Calculated properties

crystal & symmetry & theory & result \\
\hline
C6H8Br2HgN2 & P-1 & r2SCAN + SOC & SOC-induced valence-band spin splitting 0.00 meV; α (VB spin splitting) 0.00 eV Å; conduction band spin-splitting energy 0.00 meV; spin-splitting coefficient α for conduction electrons 0.00 eV Å \\
MoTeS & R3m & r2SCAN + SOC & SOC-induced valence-band spin splitting 0.00 meV; conduction band spin-splitting energy 33 meV \\
CaSn5Te6 & C2/m & r2SCAN + SOC & SOC-induced valence-band spin splitting 0.00 meV; α (VB spin splitting) 0.00 eV Å; conduction band spin-splitting energy 0.00 meV; spin-splitting coefficient α for conduction electrons 0.00 eV Å \\
GaPaBr6 & C2/m & r2SCAN + SOC & SOC-induced valence-band spin splitting 0.00 meV; α (VB spin splitting) 0.00 eV Å; conduction band spin-splitting energy 0.00 meV; spin-splitting coefficient α for conduction electrons 0.00 eV Å \\